First-principles data

Formula & System & Functional & Remark & Result \\
\hline
(323) twin boundary in θ-CuAl2 & - & RPBE & not checked against measurements & W$_{sep}$ (work of separation) 1.78 J/m^2 \\
bcc Mo(110) / 7.1 O atoms per nm² / bcc W(110) junction & listed from the bottom up, strained by up to 0.3%, close-packed rows parallel & GGA-PBEsol & the same calculation in r2SCAN missed its lab check; an idealized interface; the parted faces rebuild & W$_{sep}$ (weakest cleavage plane) 3.38 J/m^2 \\